DFT results

compound & symmetry & system & method & energy in LDA above the mixture of its competing phases [meV per atom] \\
\hline
Cd$_2$Ni$_7$B$_7$ & Cmcm & compare: mixture & LDA against the same mixture & 26 \\
BeCaO$_2$ & P3$_1$21 & compare: mixture & LDA against the same mixture & 31 \\
W$_2$CO$_2$ & P6$_3$/mmc & compare: mixture & LDA against the same mixture & 27 \\
CaMg2Al20 & P4/nmm & compare: mixture & LDA against the same mixture & 21 \\
Al$_3$Ba & Cmcm & compare: mixture & LDA against the same mixture & 34 \\
Re$_2$LuBC & Cmcm & compare: mixture & LDA against the same mixture & 21 \\
monoclinic Nd$_{3}$CuAl$_{5}$ & P2/m & compare: mixture & LDA against the same mixture & 42 \\
Ni$_3$Hf$_2$Ge$_4$ & Cmce & compare: mixture & LDA against the same mixture & 26 \\
Hf2Ti5Al13 & Pmmm & compare: mixture & LDA against the same mixture & 12 \\
Ni$_{16}$Dy$_6$Si$_7$ & Fm$\bar{3}$m & compare: mixture & LDA against the same mixture & 16 \\
PbRh$_3$B & Pm$\bar{3}$m & compare: mixture & LDA against the same mixture & 51 \\
Er5Pt3 & P63/mcm & compare: mixture & LDA against the same mixture & 20 \\
Th$_4$LiSb$_2$Te$_3$ & R$\bar{3}$m & compare: mixture & LDA against the same mixture & 43 \\
NaVO2(OH)2 & Fdd2 & compare: mixture & LDA against the same mixture & 8 \\
ScCu2GeSi & P4/nmm & compare: mixture & LDA against the same mixture & 27 \\